{"compound": "ordered Hf0.75Zr0.25S2", "space_group": "No. 12", "system": "As incorporated on the S sublattice (site 4 of 4), doped with 6.25% arsenic", "method": "r2SCAN+D3(BJ)", "remark": "doubtful", "computed width of the largest electronic gap close to E_F [eV]": 0.624}
{"compound": "double perovskite Sr2AlTaO6", "system": "vanadium incorporated on the Al sublattice, 1 out of 4", "method": "DFT-HSE06", "remark": "doubtful", "computed width of the largest electronic gap close to E_F [eV]": 2.209}
{"compound": "LaY5Ir2O14", "space_group": "C2/m", "method": "SevenNet-0 (machine-learned potential)", "formation enthalpy [eV atom⁻¹]": -2.70}
{"compound": "Ti2MoWCo6Pt6", "space_group": "No. 121", "method": "EAM (force field)", "V/N [A^3/atom]": 14.0}
{"compound": "YScPd", "space_group": "No. 62", "system": "(001) slab, film thickness 8.3 Å", "method": "DFT-r2SCAN", "density of electronic states g(E) within roughly 0.2 eV on either side of the Fermi level [states/eV per atom]": 1.159}
{"compound": "GeSi7", "space_group": "P1", "system": "Al substituting for Si (site 6 of 14), 1 in 28", "method": "DFT-PBEsol", "remark": "doubtful", "energy of substitution [eV]": 0.74}
{"compound": "Cs2PdI2Cl4", "space_group": "I4/mmm", "system": "neutral Cs vacancy, 36-atom cell, from the pure elements", "method": "DFT-PBEsol", "defect formation enthalpy ΔH_f [eV]": 4.42}
{"compound": "In8PAs6Sb", "space_group": "No. 8", "system": "Ti incorporated on the In sublattice (site 8 of 8), 1 out of 16", "method": "DFT-PBEsol", "total spin moment per cell [μB]": 0.926, "maximum local spin moment [μB]": 0.604}
{"compound": "La10Ge3As3", "space_group": "No. 157", "system": "neutral H interstitial defect, 48-atom cell, chemical potentials of the pure elements", "method": "DFT-r2SCAN", "defect formation enthalpy ΔH_f [eV]": -1.11}
{"compound": "alpha-FeSi2", "system": "As incorporated on the Si sublattice, 1 out of 16", "method": "DFT (LDA)", "remark": "doubtful", "total spin moment per cell [μB]": 0.003}
{"compound": "ScTiIrNi", "space_group": "No. 216", "system": "(110) slab, film thickness 4.4 Å", "method": "rev-vdW-DF2", "density of electronic states g(E) within roughly 0.2 eV on either side of the Fermi level [states/eV per atom]": 1.020}
{"compound": "VRu4Ge3", "space_group": "No. 139", "method": "DFT-PBEsol", "lowest q = 0 optical phonon frequency ν_opt (minus sign if imaginary) [cm⁻¹]": 112.0}
{"compound": "Mg2SiO4", "space_group": "No. 36", "system": "Nb incorporated on the Si sublattice, 1 out of 6", "method": "DFT-HSE06", "computed width of the largest electronic gap close to E_F [eV]": 2.822, "computed gap between the highest occupied and lowest unoccupied levels [eV]": 2.822, "total spin moment per cell [μB]": 1, "experiment": "undoped Mg2SiO4 (forsterite, olivine, Pnma): band gap = 8.8 eV (approximate)"}
{"compound": "LaMnAl3", "space_group": "Pm-3m", "system": "neutral N interstitial, 40-atom cell", "method": "N12", "density of electronic states g(E) within roughly 0.4 eV on either side of the Fermi level [states/eV per atom]": 0.372}
{"compound": "CrGe2F6", "space_group": "No. 2", "system": "2D sheet, 1L", "method": "HISS", "electron band mass [m0]": 1.20}
{"compound": "1T'-TaTe2", "system": "Sn incorporated on the Te sublattice (site 1 of 3), doped with 8.33% tin", "method": "r2SCAN+D3(BJ)", "a [Å]": 14.67, "cell length b [Å]": 3.636, "c lattice constant [Å]": 9.366, "average distance from the dopant site to its 3 nearest neighbors [Å]": 2.881, "ΔV/V (per-atom volumes) [%]": -2.179}